DFT results

1. the reaction RhCl(CO)2* → Rh(CO)2* + Cl* on Rh(111) precovered with 6.0 H per nm², 1.01 nm² cell: rev-vdW-DF2 d(Rh–Cl) at the transition state for the bond being cleaved 2.64 Å, ν_imag of the transition state (magnitude, slab frozen) 58 cm⁻¹, q_Bader(ads) at the TS -0.67 e, ZPE correction to the forward barrier -0.02 eV